{"formula": "TaW4Mo", "sg": "Pm", "xc": "HSE12s+SOC", "computed E_gap [eV]": 0.00}
{"formula": "half-Heusler TiPtGe", "case": "+1.5% biaxial strain parallel to (110)", "xc": "GW (G₀W₀@PBE)", "computed E_gap [eV]": 1.11}
{"formula": "NiIrCo2", "sg": "No. 22", "xc": "mBEEF", "computed E_gap [eV]": 0.00}
{"formula": "MgAgF3", "sg": "No. 148", "xc": "PBEsol+D3(BJ)", "computed E_gap [eV]": 1.80}
{"formula": "SrMg2Se3", "sg": "Immm", "xc": "HSE06", "computed E_gap [eV]": 2.74}
{"formula": "LiMg2GaS4", "sg": "No. 121", "xc": "B3LYP", "computed E_gap [eV]": 4.74}
{"formula": "AuAgCl6", "sg": "No. 148", "case": "-0.5% biaxial strain parallel to (0001)", "xc": "DD-PBE0", "remark": "doubtful: the step to a band edge, which was taken from another method's bands, may not hold here", "computed E_gap [eV]": 1.31}
{"formula": "LaScS2", "sg": "P4/mmm", "xc": "HISS", "computed E_gap [eV]": 0.00}
{"formula": "ZnS", "sg": "No. 160", "xc": "HSE06", "computed E_gap [eV]": 3.43, "experiment": "ZnS (phase not stated): band gap 3.6 eV (300 K)"}
{"formula": "AgIn3P2Se2", "sg": "No. 115", "xc": "WC", "computed E_gap [eV]": 0.00}
{"formula": "Ti3MoAl2", "sg": "No. 123", "case": "in the Ti3MoGa2 lattice", "xc": "BLYP+SOC", "computed E_gap [eV]": 0.00}
{"formula": "Cu2GaIn3", "sg": "No. 115", "xc": "GAM", "computed E_gap [eV]": 0.00}